Simulation summary

[r²SCAN] chalcopyrite ZnSiAs2, Au dopant on a Zn site, substitution level 1/16: lattice constant a = 5.628 Å, lattice constant c = 10.88 Å, mean distance from the doped site to its 4 nearest neighbours = 2.506 Å, change in volume per atom = 0.328 %
[SG4] orthorhombic Ga2CuAsSe2 (space group Cmc21, #36), (100) slab, thickness t = 11.9 Å: calculated band gap = 0.56 eV